Computed values

## interstitial H in amorphous In-Ge-O with an In/Ge atomic ratio of 5/1, 155-atom sample no. 3
r²SCAN results
remark: a learned potential made the glass; not checked against measurements
mean energy over all O sites, relative to the most stable form found (charge +1): 0.72 eV
standard deviation of the energy over all O sites (charge +1): 0.34 eV

## H interstitial in amorphous In-Sn-Zn-O (In:Sn:Zn = 1:1:1), 150-atom sample no. 3
r²SCAN results
remark: a learned potential made the glass; not checked against measurements
mean energy over all O sites, relative to the most stable form found (charge +1): 0.66 eV
standard deviation of the energy over all O sites (charge +1): 0.37 eV